First-principles data

* rhombohedral AlGaNAs (R3m): MACE-MPA-0 (machine-learned potential) V/N 17 Å³ per atom
* orthorhombic TiHfSr<sub>2</sub>O<sub>6</sub> (Pmm2), (001) biaxial strain, ε = -2.4%: PBEsol E<sub>strained</sub> − E<sub>unstrained</sub> 15.66 meV atom⁻¹, direction-averaged in-plane stress σ<sub>ip</sub> (positive for tension) -7.567 GPa
* orthorhombic PtCoFe<sub>2</sub> (Pmmm): WC net spin moment 1.8 Bohr magnetons per atom
* monoclinic C<sub>2</sub>GeSi (C2/m): WC D(E) averaged from about 0.2 eV below to about 0.2 eV above E<sub>F</sub> 0.240 states/eV per atom
* W3MoS8 (Pmm2), -3.6% biaxial strain in the (010) plane, other dimensions held: GFN1-xTB (tight binding) E<sub>strained</sub> − E<sub>unstrained</sub> 34.28 meV atom⁻¹, direction-averaged in-plane stress σ<sub>ip</sub> (positive for tension) -9.600 GPa
* tetragonal Pb<sub>3</sub>S<sub>2</sub>Se (I4/mmm): PBE V/N 28 Å³ per atom
* Ag4WO4 (I4/mmm): LDA conduction-band effective mass 0.26 m_e
* Hf3W3Al2C4 (P3m1): optB86b-vdW D(E) averaged from about 0.4 eV below to about 0.4 eV above E<sub>F</sub> 0.411 states/eV per atom
* rhombohedral Al<sub>2</sub>PSb (R3m): r²SCAN computed direct gap E<sub>g</sub>,dir 0.847 eV
* tetragonal ZrHfN<sub>2</sub> (P4/mmm): SevenNet-0 (machine-learned potential) C<sub>44</sub> 73.30 GPa, Poisson's ratio (Hill) 0.337, v<sub>L</sub> (polycrystal) 6.241 km/s, transverse acoustic velocity v<sub>T</sub> in polycrystalline form 3.093 km/s, θ<sub>D</sub> from the mean sound velocity 451.5 K
* Zr2TiC3 (I4/mmm): LDA D(E) averaged from about 0.2 eV below to about 0.2 eV above E<sub>F</sub> 0.144 states/eV per atom
* AlBNSb (P3m1): r²SCAN D(E) averaged from about 0.2 eV below to about 0.2 eV above E<sub>F</sub> 0.073 states/eV per atom, G<sub>Hill</sub> 54.03 GPa, Young's modulus (Voigt–Reuss–Hill average) 141.3 GPa, C<sub>11</sub> 260.4 GPa, C<sub>12</sub> 79.75 GPa, C<sub>13</sub> 38.47 GPa